Within PET-OMAD-S (machine-learned potential), VZrC2 in No. 123 is found to have a K_0 of 253 GPa.